Computed values

With optB86b-vdW, we obtain for Li2CuAs [P63/mmc] a calculated energy gap of 0.00 eV.
Calculations on Al10Ge2O19 [Cmc21] with HSE06 yield a calculated energy gap of 4.16 eV.